Calculated properties

Sc$_{5}$Cu (space group C2/m, no. 12) | r²SCAN (remark: metallic, and in good metals electrons carry most of the heat) | B/G 1.70 | P-wave velocity V$_{P}$ 5.52 km s⁻¹ | v$_{t}$ 3.17 km s⁻¹ | Debye sound velocity v$_{D}$ 3.52 km s⁻¹ | characteristic Debye temperature Θ 372 K | minimum lattice thermal conductivity κ$_{min}$ 0.83 W m⁻¹ K⁻¹
CaLaRhGe2 (space group C2/m) | r²SCAN | mean ε2 over 800–2500 nm (interband only, no Drude term) 26
Eu$_{3}$B$_{2}$S$_{6}$ (space group C2/c, no. 15) | r²SCAN | volume 22.2 Å³/atom
Ca2RuGe2 (space group C2/m) | r²SCAN | mean ε2 over 800–2500 nm (interband only, no Drude term) 19
Cs$_{2}$Sb (space group Pnma, no. 62) | r2SCAN+rVV10 | ΔE$_{hull}$ 0.0 meV atom⁻¹ | cohesive energy E$_{c}$ 2.07 eV atom⁻¹ | mass per unit volume 4.54 g/cm3 | formation energy with SOC -0.619 eV atom⁻¹
Ba$_{2}$CaV$_{2}$O$_{8}$ (space group R$\bar{3}$m, no. 166) | HSE06 | calculated electronic band gap 5.39 eV
Ga$_{2}$VO$_{4}$ (space group Imma, no. 74) | r2SCAN+U | magnetic moment per atom 0.00 μB per atom
La$_{4}$Ir$_{2}$Te (space group R$\bar{3}$m, no. 166) | r2SCAN+rVV10 | B$_{0}$ 43 GPa
Y$_{3}$Ni$_{7}$Rh$_{2}$ (space group R$\bar{3}$m, no. 166) | r²SCAN | main component V$_{zz}$ of the EFG tensor at Rh -2.25 ×10²¹ V/m² | quadrupole asymmetry parameter for rhodium 0.00
KGdMgS3 (space group P21/m) | r2SCAN+rVV10 | shortest Mg–S bond length 2.37 Å | shortest Gd–S bond length 2.71 Å | shortest K–S bond length 3.20 Å
CeCBr (space group C2/m) | r2SCAN+rVV10 | n(Ce 5d) per atom summed over filled states 1.9 | n(Ce 4f) per atom summed over filled states 1.1 | normalized first moment of the occupied Ce 4f projected density of states about the VBM -0.55 eV | n(C 2p) per atom summed over filled states 3.0 | n(Br 4p) per atom summed over filled states 5.3 | normalized first moment of the occupied Br 4p projected density of states about the VBM -4.04 eV
K3Ag2HgF9 (space group C2/m) | r²SCAN | calculated E$_{g}$ (with SOC) 0.00 eV